{"compound": "2H-phase MoSe2 (P63/mmc) with 4.17% Hf-for-Mo substitution (dopant concentration 6.7×10²⁰ cm⁻³)", "system": "bulk layered crystal, periodic array of neutral dopants, at the undoped r2SCAN+rVV10 lattice, no spin-orbit coupling", "method": "r2SCAN on r2SCAN+rVV10 geometries", "remark": "the same calculation in HSE06 missed its lab check", "calculated hole-induced band gap change in the pristine host (jellium model, equal carrier density) [eV]": 0.014}
{"compound": "γ-InSe (R3m) with As on 6.25% of the Se sites (1.1×10²¹ cm⁻³)", "system": "bulk layered crystal, periodic array of neutral dopants, site beside 3 In (in its layer's lower half, along z), at the undoped r2SCAN+rVV10 lattice, site symmetry 3m, no spin-orbit coupling", "method": "r2SCAN on r2SCAN+rVV10 geometries", "remark": "the same calculation in HSE06 missed its lab check; another form is close in energy, and other methods may prefer it", "calculated hole-induced band gap change in the pristine host (jellium model, equal carrier density) [eV]": 0.034, "increase in the optical gap ΔEg,opt (undoped host, equal hole density in jellium) [eV]": 0.919, "optical mass m_opt with the acceptors replaced by host atoms and jellium at the same hole count [m₀]": 0.675, "bare plasma energy of the undoped host with the same number of holes in jellium [eV]": 1.47}
{"compound": "Zn-doped InSb (F-43m, 4.5×10²⁰ cm⁻³, 3.12% of In sites substituted)", "system": "periodic array of neutral dopants, at the undoped r2SCAN+rVV10 lattice, no spin-orbit coupling", "method": "LAK on r2SCAN geometries", "remark": "the same calculation in HSE06 missed its lab check", "calculated hole-induced band gap change in the pristine host (jellium model, equal carrier density) [eV]": -0.002, "increase in the optical gap ΔEg,opt (undoped host, equal hole density in jellium) [eV]": 0.397, "optical mass m_opt with the acceptors replaced by host atoms and jellium at the same hole count [m₀]": 0.381, "bare plasma energy of the undoped host with the same number of holes in jellium [eV]": 1.28}
{"compound": "AlP (F-43m) with S on 3.12% of the P sites (7.6×10²⁰ cm⁻³)", "system": "periodic array of neutral dopants, at the undoped r2SCAN lattice, no spin-orbit coupling", "method": "LAK on r2SCAN geometries", "remark": "the same calculation in HSE06 missed its lab check", "calculated band gap change of the undoped host at the same electron concentration in a jellium background [eV]": -0.004, "m*_opt (undoped host + jellium, same electron concentration) [m₀]": 0.450, "intraband plasma frequency of the pure host at equal electron doping with a homogeneous neutralizing background [eV]": 1.53}
{"compound": "F-43m GaSb with [Cd_Ga] = 1.1×10²¹ cm⁻³ (6.25% of Ga sites)", "system": "periodic array of neutral dopants, at the undoped r2SCAN+rVV10 lattice, no spin-orbit coupling", "method": "HSE06 on r2SCAN geometries", "remark": "this method missed its lab check", "calculated hole-induced band gap change in the pristine host (jellium model, equal carrier density) [eV]": -0.028, "increase in the optical gap ΔEg,opt (undoped host, equal hole density in jellium) [eV]": 0.669, "optical mass m_opt with the acceptors replaced by host atoms and jellium at the same hole count [m₀]": 0.349, "bare plasma energy of the undoped host with the same number of holes in jellium [eV]": 2.08}
{"compound": "Zn2SnO4 (P4122) with W at 3.1×10²¹ cm⁻³ on 12.5% of Zn sites", "system": "periodic array of neutral dopants, site beside 6 O, at the undoped r2SCAN lattice, site symmetry 2, no spin-orbit coupling", "method": "LAK on r2SCAN geometries", "remark": "the same calculation in HSE06 missed its lab check", "calculated band gap change of the undoped host at the same electron concentration in a jellium background [eV]": -0.020, "optical gap widening in a charged cell of the undoped host with as many extra electrons and a uniform positive background [eV]": 1.897, "m*_opt (undoped host + jellium, same electron concentration) [m₀]": 0.571, "intraband plasma frequency of the pure host at equal electron doping with a homogeneous neutralizing background [eV]": 2.73}